First-principles data

Within MACE-MPA-0 (machine-learned potential), tetragonal AlInGaSb3 (P-4m2, #115) (1/1 superlattice) is found to have a formation energy of -0.1 eV/atom.
Within LDA, CuAgAl2Se4 (Pc) (2 + 2 superlattice) (remark: doubtful: it includes the strain energy of another functional's geometry) is found to have a formation energy of -0.6 eV/atom.
Within PET-OMat-S (machine-learned potential), tetragonal Fe2Co3Ni3 (P-4m2, #115) is found to have a formation energy of 0.0 eV/atom.
orthorhombic Ca2SrMgSi2 (Pmc2_1, #26) (1/1 superlattice) was studied in PET-OMat-S+D3(BJ) (machine-learned potential), where its formation energy equals -0.4 eV/atom.
trigonal ordered Sn0.5Si0.25Ge0.25C (P3m1, #156) (2/2 superlattice) was studied in PBE, where its density equals 5.793 g/cm³, its mean distance to the nearest neighbour equals 2.005 Å, its lattice constant a equals 3.385 Å, its lattice constant c equals 22.31 Å, its mean distance from Si to its 4 nearest neighbours equals 1.996 Å and its mean distance from Ge to its 4 nearest neighbours equals 2.037 Å.
orthorhombic YAlGe (Cmcm, #63) was studied in PW91 (remark: doubtful: it includes the strain energy of another functional's geometry), where its formation energy equals -0.7 eV/atom.
A 2D sheet of cadmium dibromide (CdBr2) (bilayer, one layer rotated by 180°, Br over deeper-lying Br) was studied in HSEsol, where its ionization potential equals 8.1 eV.
Within vdW-DF-cx, B1 hafnium(III) nitride is found to have a density of states within about 0.4 eV of the Fermi level of 0.296 states/eV per atom.
monoclinic ordered TiTa0.5Nb0.5Mo2 (P2/m, #10) (1/1 superlattice) was studied in MACE-MPA-0 (machine-learned potential), where its volume equals 16 Å³/atom.
rhombohedral ordered Zn0.5Cd0.5CO3 (R-3, #148) (1/1 superlattice) was studied in rVV10, where its calculated band gap equals 3.2 eV.
Within PET-OMAD-S (machine-learned potential), hexagonal ordered Ta0.5Nb0.5PbS2 (P-6m2, #187) (1/1 superlattice) is found to have a volume of 21 Å³/atom.
β-tellurium(VI) oxide was studied in r²SCAN, where its electron effective mass equals 0.50 m_e.